- Ca2CuAgMnO2S2 (I-4m2): DFT (r2SCAN) net magnetization 0.50 Bohr magnetons per atom
- Al2SbAsS6Se2 (P1): DFT (r2SCAN) calculated smallest direct gap 1.823 eV
- RhLaCd2 (Cmcm), uniaxially strained by +3% along [010], zero transverse strain: DFT (r2SCAN) average nearest-neighbor distance 2.722 angstrom, shortest Rh–neighbor distance in the first coordination shell 2.599 angstrom, d_max from Rh to its first coordination shell 3.253 angstrom
- Co6PtMo (P4/mmm): LDA (VWN) density of electronic states g(E) within roughly 0.2 eV on either side of the Fermi level 1.215 states/eV per atom, spin polarisation of the electronic states near the Fermi level -29.23 %, largest atomic spin magnetic moment 1.289 μ_B
- TiCr2AlC2 (P63/mmc): DFT-PBEsol incompressibility 182 GPa
- GaAl2P3 (P3m1): DFT-PBEsol G_VRH 48.14 GPa, modulus of elasticity (Hill average) 121.8 GPa, c11 159.6 GPa, c12 54.48 GPa, c13 44.75 GPa
- CsPbBr3 (P4/mbm), -1% uniaxial strain along [001]: hybrid DFT (HSE06) average lateral strain 0.309 %
- Sc2GeS4 (Fd-3m), on the lattice of Sc2GeSe4: SevenNet-0 (machine-learned potential) G_VRH 4.46 GPa, modulus of elasticity (Hill average) 12.79 GPa, c11 56.46 GPa, c12 20.31 GPa, c44 0.76 GPa, Poisson's ratio (Voigt–Reuss–Hill average) 0.434
- Tl3SeO3F3 (R3m): DFT-PBEsol formation energy per atom -1.19 eV per atom
- Pb4Cs4I3Cl9 (Pm): M05-2X calculated E_gap 5.94 eV
- CdPb3S4 (Pmm2): HSEsol calculated smallest direct gap 0.786 eV
- SiH4 (C2/c): SCAN calculated E_gap 6.71 eV